DFT results

Crystal & Space group & System & Method & Volume [Å^3/atom] \\
\hline
Ni2TaSi2 & I4/mmm & at 10 gigapascals & HSE06 hybrid DFT & 12 \\